| formula | space group | theory | bulk modulus B [GPa] |
|---|---|---|---|
| ZrTaMn2Ni4Sb4 | I-4 | r2SCAN meta-GGA | 126 |
| MoNS | R-3m | r2SCAN+rVV10 | 82 |